Relaxed structures from a DFT study of C on S's site next to a vacancy of W in WS2 (P63/mmc); 2H polytype, at the measured lattice

They can include metastable forms, forms that only their symmetry keeps from distorting, and reference structures, such as a clean host or a free molecule. Many lattices were held, and may come from another functional. Learned potentials proposed many of the starting structures, and made any amorphous part.

A supercell with the defect (1 C, 47 S and 23 W atoms), relaxed in r2SCAN:
71
Lattice="-9.459 5.4612 0 -9.459 -5.4612 0 3.153 0 12.323" pbc="T T T"
S -7.88 -4.554 1.51
S -12.604 -1.827 1.509
S -9.455 -1.826 1.511
S -6.303 -1.826 1.511
S -3.143 -1.824 1.509
S -14.185 0.906 1.509
S -11.026 0.91 1.509
S -7.882 0.908 1.513
S -4.722 0.904 1.51
S -1.571 0.899 1.513
S -9.46 3.634 1.509
S -6.3 3.632 1.507
W -9.453 -3.648 3.078
W -6.303 -3.649 3.076
W -14.183 -0.917 3.07
W -11.03 -0.915 3.074
W -7.878 -0.916 3.075
W -4.723 -0.919 3.072
W -1.569 -0.918 3.082
W -12.607 1.813 3.073
W -9.454 1.818 3.082
W -6.299 1.815 3.074
W -3.145 1.814 3.076
W -7.878 4.545 3.068
S -7.877 -4.562 4.643
S -12.61 -1.823 4.639
S -9.456 -1.824 4.639
S -6.301 -1.827 4.638
S -3.15 -1.83 4.639
S -14.185 0.9 4.639
S -11.035 0.905 4.639
S -7.877 0.905 4.641
S -4.721 0.901 4.636
S -1.57 0.904 4.643
S -9.448 3.641 4.646
S -6.302 3.639 4.634
S -6.293 1.801 7.55
S -9.535 1.826 7.625
S -6.303 -3.67 7.706
S -9.451 -3.611 7.667
S -11.064 -0.899 7.703
S -7.881 -0.924 7.65
S -4.727 -0.949 7.655
S -1.628 -0.927 7.653
S -12.669 1.771 7.734
S -3.091 1.827 7.668
S -14.371 -1.099 7.933
S -7.798 4.501 7.958
C -5.564 2.893 8.764
W -7.944 0.96 9.133
W -7.947 -4.521 9.211
W -9.459 -1.798 9.249
W -6.307 -1.813 9.246
W -4.726 0.886 9.176
W -1.559 0.899 9.245
W -9.519 3.658 9.159
W -12.563 -1.823 9.324
W -3.179 -1.814 9.263
W -14.235 0.899 9.334
W -11.046 0.921 9.265
S -6.357 2.398 10.298
S -6.387 -3.673 10.833
S -9.467 -3.648 10.823
S -10.99 -0.887 10.842
S -4.764 -0.866 10.82
S -1.547 -0.906 10.803
S -7.864 -0.813 10.764
S -12.627 1.838 10.84
S -3.168 1.791 10.812
S -9.416 1.902 10.776
S -14.092 -0.872 10.924

A supercell with the defect (1 C, 47 S and 23 W atoms), relaxed in HSE06:
71
Lattice="-9.459 5.4612 0 -9.459 -5.4612 0 3.153 0 12.323" pbc="T T T"
S -7.88 -4.554 1.519
S -12.605 -1.826 1.52
S -9.455 -1.825 1.521
S -6.303 -1.826 1.52
S -3.144 -1.824 1.519
S -14.185 0.906 1.519
S -11.027 0.909 1.52
S -7.882 0.908 1.523
S -4.723 0.905 1.52
S -1.572 0.9 1.522
S -9.46 3.634 1.518
S -6.301 3.632 1.517
W -9.453 -3.647 3.075
W -6.303 -3.648 3.073
W -14.184 -0.917 3.069
W -11.03 -0.914 3.072
W -7.878 -0.916 3.074
W -4.723 -0.918 3.07
W -1.57 -0.918 3.078
W -12.608 1.814 3.071
W -9.455 1.819 3.079
W -6.299 1.816 3.073
W -3.146 1.814 3.074
W -7.878 4.545 3.066
S -7.878 -4.561 4.627
S -12.61 -1.823 4.625
S -9.456 -1.824 4.625
S -6.301 -1.827 4.624
S -3.15 -1.829 4.625
S -14.185 0.901 4.624
S -11.035 0.905 4.625
S -7.877 0.906 4.626
S -4.721 0.902 4.622
S -1.57 0.905 4.628
S -9.449 3.641 4.63
S -6.303 3.64 4.62
S -9.543 1.826 7.637
S -6.291 1.802 7.568
S -6.306 -3.663 7.716
S -9.448 -3.61 7.679
S -11.064 -0.898 7.712
S -7.883 -0.92 7.661
S -4.727 -0.947 7.665
S -1.63 -0.928 7.664
S -12.674 1.775 7.745
S -3.089 1.828 7.682
S -14.374 -1.104 7.947
S -7.787 4.495 8.01
C -5.565 2.894 8.771
W -7.949 0.964 9.133
W -7.941 -4.509 9.218
W -9.46 -1.795 9.247
W -6.307 -1.807 9.244
W -4.724 0.887 9.176
W -1.558 0.899 9.245
W -9.528 3.649 9.162
W -12.561 -1.824 9.322
W -3.182 -1.813 9.262
W -14.242 0.901 9.329
W -11.051 0.919 9.264
S -6.347 2.383 10.291
S -6.379 -3.657 10.823
S -9.469 -3.639 10.812
S -10.991 -0.887 10.829
S -4.763 -0.865 10.807
S -1.555 -0.908 10.791
S -7.868 -0.811 10.75
S -12.634 1.835 10.826
S -3.162 1.791 10.799
S -9.425 1.893 10.767
S -14.085 -0.875 10.908

A supercell with the defect (1 C, 47 S and 23 W atoms), relaxed in PBEsol:
71
Lattice="-9.459 5.4612 0 -9.459 -5.4612 0 3.153 0 12.323" pbc="T T T"
S -7.879 -4.559 1.508
S -12.603 -1.831 1.51
S -9.453 -1.829 1.513
S -6.302 -1.829 1.511
S -3.143 -1.829 1.513
S -14.183 0.903 1.509
S -11.025 0.905 1.514
S -7.88 0.903 1.517
S -4.721 0.9 1.512
S -1.57 0.896 1.516
S -9.458 3.629 1.513
S -6.3 3.628 1.506
W -9.451 -3.652 3.079
W -6.302 -3.653 3.076
W -14.183 -0.921 3.071
W -11.029 -0.919 3.077
W -7.876 -0.921 3.079
W -4.722 -0.923 3.075
W -1.569 -0.922 3.084
W -12.606 1.809 3.076
W -9.453 1.814 3.086
W -6.297 1.811 3.076
W -3.144 1.81 3.079
W -7.877 4.541 3.07
S -7.876 -4.565 4.643
S -12.609 -1.827 4.641
S -9.455 -1.829 4.642
S -6.299 -1.832 4.641
S -3.15 -1.833 4.643
S -14.185 0.897 4.639
S -11.034 0.9 4.644
S -7.874 0.901 4.645
S -4.72 0.898 4.639
S -1.568 0.901 4.646
S -9.447 3.637 4.649
S -6.301 3.635 4.635
S -7.882 -0.921 7.646
S -9.539 1.83 7.624
S -6.292 1.8 7.553
S -6.307 -3.661 7.704
S -9.454 -3.606 7.661
S -11.067 -0.896 7.695
S -4.727 -0.945 7.651
S -1.631 -0.924 7.651
S -12.669 1.781 7.731
S -3.094 1.828 7.662
S -14.377 -1.084 7.929
S -7.783 4.497 7.978
C -5.553 2.905 8.767
W -7.943 0.961 9.131
W -7.95 -4.511 9.211
W -9.463 -1.794 9.244
W -6.308 -1.807 9.243
W -4.722 0.889 9.178
W -1.559 0.902 9.24
W -9.524 3.66 9.161
W -12.568 -1.825 9.313
W -3.18 -1.81 9.263
W -14.235 0.905 9.329
W -11.05 0.922 9.261
S -6.352 2.404 10.295
S -6.388 -3.659 10.828
S -9.472 -3.637 10.821
S -10.998 -0.887 10.837
S -4.764 -0.865 10.82
S -1.553 -0.902 10.803
S -7.87 -0.812 10.759
S -12.627 1.837 10.839
S -3.166 1.791 10.809
S -9.423 1.897 10.772
S -14.093 -0.875 10.914

A supercell with the defect (1 C, 47 S and 23 W atoms), relaxed in RPBE:
71
Lattice="-9.459 5.4612 0 -9.459 -5.4612 0 3.153 0 12.323" pbc="T T T"
S -7.879 -4.558 1.492
S -12.603 -1.83 1.492
S -9.453 -1.83 1.493
S -6.301 -1.83 1.493
S -3.141 -1.827 1.489
S -14.184 0.903 1.491
S -11.024 0.906 1.49
S -7.881 0.904 1.494
S -4.721 0.901 1.492
S -1.57 0.895 1.493
S -9.459 3.631 1.487
S -6.3 3.629 1.489
W -9.452 -3.652 3.075
W -6.301 -3.653 3.075
W -14.182 -0.921 3.07
W -11.029 -0.918 3.073
W -7.876 -0.92 3.074
W -4.721 -0.923 3.071
W -1.568 -0.922 3.078
W -12.605 1.81 3.071
W -9.453 1.815 3.079
W -6.298 1.811 3.073
W -3.144 1.81 3.074
W -7.878 4.541 3.067
S -6.302 3.636 4.65
S -7.877 -4.566 4.658
S -12.608 -1.826 4.655
S -9.455 -1.828 4.654
S -6.299 -1.83 4.654
S -3.148 -1.833 4.654
S -14.183 0.898 4.655
S -11.033 0.902 4.654
S -7.876 0.902 4.655
S -4.72 0.898 4.651
S -1.569 0.9 4.657
S -9.448 3.637 4.661
S -6.294 1.801 7.547
S -7.88 -0.925 7.639
S -4.725 -0.946 7.647
S -1.626 -0.926 7.645
S -9.534 1.828 7.615
S -6.304 -3.665 7.694
S -9.452 -3.612 7.654
S -11.064 -0.899 7.689
S -12.666 1.776 7.721
S -3.096 1.825 7.655
S -14.376 -1.081 7.914
S -7.791 4.5 7.922
C -5.559 2.911 8.765
W -7.942 0.959 9.139
W -7.947 -4.53 9.212
W -4.726 0.888 9.188
W -1.56 0.901 9.249
W -9.507 3.664 9.163
W -12.57 -1.825 9.321
W -9.459 -1.799 9.254
W -6.307 -1.811 9.252
W -3.175 -1.813 9.271
W -14.234 0.904 9.336
W -11.046 0.921 9.27
S -6.366 2.43 10.306
S -9.464 -3.651 10.843
S -4.763 -0.866 10.845
S -1.539 -0.905 10.825
S -7.866 -0.813 10.786
S -3.17 1.792 10.834
S -9.414 1.905 10.797
S -6.393 -3.675 10.852
S -14.106 -0.875 10.932
S -10.996 -0.89 10.86
S -12.624 1.836 10.863
